DFT results

4H-CSi [P63mc], F_C–Mg_Si pair, 4H polytype, charge 0, spin 1/2, on the hexagonal site of C and the quasi-cubic site of Si, about C1 symmetry, nucleus: Si with 4 C at 1.86 to 1.89 Å, 2.93 Å from the atom with the most spin
functional: DD-PBE0 on HSE06 geometries
remark: this charge is never the stable one
local spin population from Voronoi analysis: 0.019 electrons

tetragonal rutile O2Sn, Ni_Sn, charge +1, spin 1/2, about C2v symmetry, nucleus: Sn with 6 O at 2.02 to 2.30 Å, 2.3 Å from the atom with the most spin, mean of 2 alike
functional: r2SCAN on HSE06 geometries
local spin population from Voronoi analysis: -0.006 electrons

Si, Ge_Si–Se_Si pair, charge +1, spin 1/2, about C3v symmetry, nucleus: Si with 4 Si at 2.35 to 2.36 Å, 9.96 Å from the atom with the most spin, mean of 3 alike
functional: PBEsol on HSE06 geometries
remark: probably depends on the cell's size
local spin population from Voronoi analysis: 0.005 electrons

hexagonal La2O3 [P-3m1], Ge_La–O_i pair, charge 0, spin 1/2, about C1 symmetry, nucleus: La with 7 O at 2.36 to 2.72 Å, 2.63 Å from the atom with the most spin
functional: PBEsol on HSE06 geometries
remark: this charge is never the stable one
local spin population from Voronoi analysis: -0.002 electrons